PBEsol on HSE06 geometries gives the complex formed by a silicon vacancy and phosphorus at the silicon position in 4H-SiC [P6₃mc] (4H polytype, charge -1, spin 1, on the hexagonal site of Si and the quasi-cubic site of Si, about Cs symmetry) a combined contribution of all carbon atoms to the net spin magnetisation of 1.83 electrons, a combined contribution of all phosphorus atoms to the net spin magnetisation of 0.00 electrons and a combined contribution of all silicon atoms to the net spin magnetisation of 0.17 electrons.